Simulation summary

We ran PBEsol on the (100) WGeSi surface in I4mm (11.4 Å thick layer) and found that its mean nearest-neighbor separation is 2.594 angstrom, its film thickness measured between the outermost atomic centers is 9.983 angstrom and its shortest interatomic distance is 2.507 angstrom.